1. chalcopyrite silver thioaluminate (I-42d, #122), Cr-on-Al substitution: r²SCAN with HSE06 band edges unpaired electron count at charge +1 2, unpaired electron count at charge 0 3, unpaired electron count at charge -1 4
2. scandium digermanide (ScGe2) (Cmcm, #63), dilute limit of S doping: DFT (r2SCAN) (remark: it replaces Ge) dissolution energy at saturation 1.52 eV, relaxation volume ΔV_rel -3.3 Å³ per solute atom